Task: estimate the GGA-PBEsol result for wurtzite CdS (#186) (+2% uniaxial strain along [11-20]).
Answer: ΔE vs. the undeformed cell 1.374 meV per atom and applied uniaxial stress (σ > 0 for tension) 0.971 GPa

Task: estimate the PET-OMAD-S (machine-learned potential) result for AlBP2 (#115) (+0.5% biaxial strain in the (001) plane).
Answer: ΔE vs. the undeformed cell 0.448 meV per atom and avg. in-plane stress (+ = tension) 0.901 GPa

Task: estimate the PET-OMat-S (machine-learned potential) result for NbIrCo (P63/mmc) (+1.2% uniaxial strain along [11-20]).
Answer: ΔE vs. the undeformed cell 1.992 meV per atom and applied uniaxial stress (σ > 0 for tension) 3.747 GPa

Q: What does PET-OMat-S (machine-learned potential) give for 9R-BaRuO3 (#166) (-3.6% uniaxial strain along [11-20], other dimensions held)?
A: The ΔE vs. the undeformed cell is 10.39 meV per atom and the applied uniaxial stress (σ > 0 for tension) is -6.869 GPa.

Q: What does GGA-PBEsol give for Zn3S2Te (#156) (-1% biaxial strain in the (0001) plane)?
A: The ΔE vs. the undeformed cell is 2.371 meV per atom and the avg. in-plane stress (+ = tension) is -1.356 GPa.

Q: What does PET-OMAD-S (machine-learned potential) give for ScAuGe (#216) (-0.8% uniaxial strain along [111])?
A: The ΔE vs. the undeformed cell is 0.609 meV per atom and the applied uniaxial stress (σ > 0 for tension) is -1.205 GPa.

Task: estimate the MACE-MPA-0 (machine-learned potential) result for Zr5Zn (#189) (+1.5% shear strain between [1-100] and [11-20]).
Answer: ΔE vs. the undeformed cell 0.366 meV per atom and tangential stress 0.350 GPa

Q: What does SCAN+rVV10 give for Y2CN2O2 (P-3m1) (+2.25% shear strain between [11-20] and [1-100])?
A: The ΔE vs. the undeformed cell is 1.286 meV per atom and the tangential stress is 1.168 GPa.

Task: estimate the WC result for KRb3Pt2H4 (#115) (-1.6% uniaxial strain along [100]).
Answer: ΔE vs. the undeformed cell 0.629 meV per atom and applied uniaxial stress (σ > 0 for tension) -0.499 GPa

Task: estimate the GGA-PBEsol result for B3NP2 (#44) (-1.5% uniaxial strain along [010]).
Answer: ΔE vs. the undeformed cell 3.334 meV per atom and applied uniaxial stress (σ > 0 for tension) -7.480 GPa

Q: What does BEEF-vdW give for anatase-type TaNO (+1.5% biaxial strain in the (001) plane)?
A: The ΔE vs. the undeformed cell is 6.891 meV per atom and the avg. in-plane stress (+ = tension) is 5.543 GPa.

Task: estimate the HSE result for Sn2GeSi5 (#156) (-0.8% biaxial strain in the (0001) plane).
Answer: ΔE vs. the undeformed cell 1.743 meV per atom and avg. in-plane stress (+ = tension) -1.488 GPa